formula; case; method; remark; Zr 3d5/2 CLS relative to the substrate component [eV]; Zr 3d5/2 CLS in the initial-state approximation, relative to the substrate peak [eV]; ΔBE_final(Zr 3d5/2) vs. substrate peak [eV]
OH-terminated m-ZrO2(-111) (4.5 bridging OH nm⁻²); "surface Zr atom (bonded to 6 O, and to Cl of the adsorbate; 1.6 Å below the adsorbate-free surface's top heavy atom; one of 2 alike) beside reacted Si(nPr)Cl3 (split into C3H7Cl2Si (on O and Zr) and Cl (on Zr)), at a coverage of 0.75/nm²"; r2SCAN ΔSCF on r2SCAN+rVV10 geometries; "its lab check passed, but had no case like this; other products may be lower; less sure for a transition metal in a compound"; 0.09; 0.05; 0.04